Computed values

compound; system; method; remark; net Si GPC at 300 °C [atoms/nm²]; net Ti GPC at 300 °C [atoms/nm²]
thermal ALD of TiSi₂ on Si/Ti-terminated C54-TiSi₂(131) (axes a < b < c) from Ti(N(CH₃)₂)4, then SiH₃N(CH₃)₂; doses: 10 Pa for 2 s then 100 Pa for 10 s, with 5 s purges; a mean-field microkinetic model on r2SCAN+rVV10//rev-vdW-DF2 (worse than guessing on published processes); "this model missed its lab check; the model has no sink for the precursor's carbon, so any that stays limits growth; saturation is unsure, as dense layers rebuild the surface; no growth of TiSi2, with solid C favoured; that may be false, as this functional puts deposition too far uphill; not yet steady"; 0.019; 0.0095